DFT results

| compound | symmetry | functional | remark | enthalpy of mixing ΔH_mix from the C222 end members HfZr2TiO8 and HfZr2TiS8 [meV atom⁻¹] |
|---|---|---|---|---|
| HfZr2TiSO7 | C2 | DFT-PBEsol | doubtful: the cell and its end members may not have kept one structure | 140.3 |